Compound & Case & Functional & Remark & Result \\
\hline
non-crystalline Si$_3$N$_4$ with 4.3 surface NH$_2$ and 4.3 surface NH per square nanometer & tetrakis(dimethylamido)zirconium adsorbed, 1.16 nm² cell & transition-state theory on r2SCAN+rVV10 & not checked against measurements; one patch of a glass that a learned potential made; the slab has a lower form & Arrhenius desorption activation energy of the intact molecule at 250 °C 1.11 eV; log10 of the attempt frequency for molecular desorption in s⁻¹ at 250 °C 20.9; log10(k$_{des}$/s⁻¹) for molecular desorption at 150 °C 7.6; log10(k$_{des}$/s⁻¹) for molecular desorption at 250 °C 10.1; log10(k$_{des}$/s⁻¹) for molecular desorption at 350 °C 11.8; log10(k$_{des}$/s⁻¹) for molecular desorption at 450 °C 13.1 \\
clean TiN (100) facet & tricarbonyl(trimethylenemethane)ruthenium adsorbed on a full inhibitor layer of butylamine (bound by BuNH2 → C4H10N* + ½ H2; 5.6 per nm²), less one molecule per cell,, 1.78 nm² cell & transition-state theory on r2SCAN+rVV10 & not checked against measurements; its electronic state is in doubt; with estimated vibrations & Arrhenius desorption activation energy of the intact molecule at 250 °C 0.65 eV; log10 of the attempt frequency for molecular desorption in s⁻¹ at 250 °C 17.6; log10(k$_{des}$/s⁻¹) for molecular desorption at 150 °C 9.8; log10(k$_{des}$/s⁻¹) for molecular desorption at 250 °C 11.3; log10(k$_{des}$/s⁻¹) for molecular desorption at 350 °C 12.3 \\
Co(0001), with a full layer of H in fcc hollows & (dimethylamino)trimethylsilane adsorbed, 0.84 nm² cell & transition-state theory on r2SCAN+rVV10 & not checked against measurements; another reaction may be faster & Arrhenius desorption activation energy of the intact molecule at 250 °C 0.54 eV; log10 of the attempt frequency for molecular desorption in s⁻¹ at 250 °C 16.7; log10(k$_{des}$/s⁻¹) for molecular desorption at 150 °C 10.2; log10(k$_{des}$/s⁻¹) for molecular desorption at 250 °C 11.5; log10(k$_{des}$/s⁻¹) for molecular desorption at 350 °C 12.3; log10(k$_{des}$/s⁻¹) for molecular desorption at 450 °C 12.9 \\
fluorine-functionalized amorphous SiO$_2$ at a coverage of 4.1 F/nm² & butanethiol adsorbed, 1.45 nm² cell & transition-state theory on ωB97M-V//r2SCAN+rVV10 & not checked against measurements; one patch of a glass that a learned potential made; the slab has a lower form & Arrhenius desorption activation energy of the intact molecule at 250 °C 0.61 eV; log10(k$_{des}$/s⁻¹) for molecular desorption at 150 °C 9.8; log10(k$_{des}$/s⁻¹) for molecular desorption at 250 °C 11.2; log10(k$_{des}$/s⁻¹) for molecular desorption at 350 °C 12.1; log10(k$_{des}$/s⁻¹) for molecular desorption at 450 °C 12.8 \\
amorphous Al$_2$O$_3$ surface bearing 7.2 OH groups per nm² & MoCl5 adsorbed on a full inhibitor layer of methanethiol (bound by MeSH + OH* → CH3S* + H2O; 4.5 per nm²), less one molecule per cell,, 1.11 nm² cell & transition-state theory on HSE06-D3(BJ)//r2SCAN+rVV10 & not checked against measurements; one patch of a glass that a learned potential made; the slab has a lower form; with estimated vibrations & Arrhenius desorption activation energy of the intact molecule at 400 °C 1.85 eV; log10(k$_{des}$/s⁻¹) for molecular desorption at 250 °C 1.6; log10(k$_{des}$/s⁻¹) for molecular desorption at 400 °C 5.6; log10(k$_{des}$/s⁻¹) for molecular desorption at 550 °C 8.1 \\
clean W(110) & tetrakis(dimethylamido)hafnium adsorbed on a full inhibitor layer of butanoic acid (bound by nPrCOOH → C4H7O* + O* + ½ H2; 4.0 per nm²), 1.48 nm² cell & transition-state theory on r2SCAN+rVV10 & not checked against measurements; with estimated vibrations & Arrhenius desorption activation energy of the intact molecule at 250 °C 0.87 eV; log10 of the attempt frequency for molecular desorption in s⁻¹ at 250 °C 19.1; log10(k$_{des}$/s⁻¹) for molecular desorption at 150 °C 8.8; log10(k$_{des}$/s⁻¹) for molecular desorption at 250 °C 10.8; log10(k$_{des}$/s⁻¹) for molecular desorption at 350 °C 12.1 \\
clean Ru(0001) & (cyclopentadienyl)tris(dimethylamido)hafnium adsorbed on a full inhibitor layer of iodoethane (bound by EtI → C2H4* + I* + ½ H2; 2.5 per nm²), 1.57 nm² cell & transition-state theory on r2SCAN+rVV10 & not checked against measurements; with estimated vibrations & Arrhenius desorption activation energy of the intact molecule at 250 °C 0.83 eV; log10 of the attempt frequency for molecular desorption in s⁻¹ at 250 °C 19.1; log10(k$_{des}$/s⁻¹) for molecular desorption at 150 °C 9.3; log10(k$_{des}$/s⁻¹) for molecular desorption at 250 °C 11.2; log10(k$_{des}$/s⁻¹) for molecular desorption at 350 °C 12.4 \\
amorphous HfO2 with 6.7 OH per nm² & (cyclopentadienyl)tris(dimethylamido)hafnium adsorbed on a full inhibitor layer of hexafluoroacetylacetone (enol) (bound by Hhfac + OH* → C5HO2F6* + H2O; 2.5 per nm²), less one molecule per cell,, 1.19 nm² cell & transition-state theory on optB88-vdW//r2SCAN+rVV10 & not checked against measurements; one patch of a glass that a learned potential made; the reference layer relaxed to a lower form; with estimated vibrations & Arrhenius desorption activation energy of the intact molecule at 250 °C 1.21 eV; log10(k$_{des}$/s⁻¹) for molecular desorption at 150 °C 4.7; log10(k$_{des}$/s⁻¹) for molecular desorption at 250 °C 7.5; log10(k$_{des}$/s⁻¹) for molecular desorption at 350 °C 9.3 \\
hydroxylated (-111) surface of monoclinic ZrO$_2$, with 4.5 bridging OH groups per nm² & HfCl4 adsorbed on a full inhibitor layer of bis(dimethylamino)dimethylsilane (bound by SiMe2(NMe2)2 + H* → SiC4H12N* + C2H7N; 2.3 per nm²), less one molecule per cell,, 1.33 nm² cell & transition-state theory on optB88-vdW//r2SCAN+rVV10 & not checked against measurements; with estimated vibrations & Arrhenius desorption activation energy of the intact molecule at 250 °C 2.92 eV; log10(k$_{des}$/s⁻¹) for molecular desorption at 150 °C -17.5; log10(k$_{des}$/s⁻¹) for molecular desorption at 250 °C -10.8; log10(k$_{des}$/s⁻¹) for molecular desorption at 350 °C -6.3 \\
native-oxide model for ruthenium consisting of a disordered RuO$_2$ layer on Ru(0001) with 3.8 OH per square nanometre & MoCl5 adsorbed on a full inhibitor layer of bis(dimethylamino)dimethylsilane (bound by SiMe2(NMe2)2 + H* → SiC4H12N* + C2H7N; 1.9 per nm²), less one molecule per cell,, 1.57 nm² cell & transition-state theory on optB88-vdW//r2SCAN+rVV10 & not checked against measurements; its electronic state is in doubt; one patch of a glass that a learned potential made; with estimated vibrations & Arrhenius desorption activation energy of the intact molecule at 400 °C 2.92 eV; log10(k$_{des}$/s⁻¹) for molecular desorption at 250 °C -9.2; log10(k$_{des}$/s⁻¹) for molecular desorption at 400 °C -2.9; log10(k$_{des}$/s⁻¹) for molecular desorption at 550 °C 1.1 \\
clean Cu(111) & tricarbonyl(2,3-dimethylbutadiene)ruthenium adsorbed on a full inhibitor layer of pyridine (bound by pyridine → C5H4N* + ½ H2; 4.7 per nm²), less one molecule per cell,, 1.48 nm² cell & transition-state theory on r2SCAN+rVV10 & not checked against measurements; with estimated vibrations & Arrhenius desorption activation energy of the intact molecule at 250 °C 0.81 eV; log10 of the attempt frequency for molecular desorption in s⁻¹ at 250 °C 18.4; log10(k$_{des}$/s⁻¹) for molecular desorption at 150 °C 8.8; log10(k$_{des}$/s⁻¹) for molecular desorption at 250 °C 10.7; log10(k$_{des}$/s⁻¹) for molecular desorption at 350 °C 11.9 \\
clean Mo(110) & tetrakis(dimethylamido)hafnium adsorbed on a full inhibitor layer of trimethoxy(propyl)silane (bound by Si(nPr)(OMe)3 → SiC5H13O2* + CH2O* + ½ H2; 2.0 per nm²), 1.54 nm² cell & transition-state theory on r2SCAN+rVV10 & not checked against measurements; with estimated vibrations & Arrhenius desorption activation energy of the intact molecule at 250 °C 0.67 eV; log10 of the attempt frequency for molecular desorption in s⁻¹ at 250 °C 19.1; log10(k$_{des}$/s⁻¹) for molecular desorption at 150 °C 11.0; log10(k$_{des}$/s⁻¹) for molecular desorption at 250 °C 12.6 \\
amorphous TiO$_2$ surface bearing 4.1 OH groups per nm² & tetrakis(dimethylamido)hafnium adsorbed on a full inhibitor layer of bis(dimethylamino)dimethylsilane (bound by SiMe2(NMe2)2 + H* → SiC4H12N* + C2H7N; 2.0 per nm²), 1.46 nm² cell & transition-state theory on HSE06-D3(BJ)//r2SCAN+rVV10 & not checked against measurements; one patch of a glass that a learned potential made; with estimated vibrations & Arrhenius desorption activation energy of the intact molecule at 250 °C 0.90 eV; log10(k$_{des}$/s⁻¹) for molecular desorption at 150 °C 8.4; log10(k$_{des}$/s⁻¹) for molecular desorption at 250 °C 10.5; log10(k$_{des}$/s⁻¹) for molecular desorption at 350 °C 11.8 \\
native copper oxide modeled as Cu$_2$O(100) with 5.6 bridging OH nm⁻² & tricarbonyl(trimethylenemethane)ruthenium adsorbed on a full inhibitor layer of bis(dimethylamino)dimethylsilane (bound by SiMe2(NMe2)2 + H* → SiC4H12N* + C2H7N; 1.4 per nm²), less one molecule per cell,, 1.43 nm² cell & transition-state theory on optB88-vdW//r2SCAN+rVV10 & not checked against measurements; with estimated vibrations & Arrhenius desorption activation energy of the intact molecule at 250 °C 0.71 eV; log10(k$_{des}$/s⁻¹) for molecular desorption at 150 °C 9.1; log10(k$_{des}$/s⁻¹) for molecular desorption at 250 °C 10.8; log10(k$_{des}$/s⁻¹) for molecular desorption at 350 °C 11.8 \\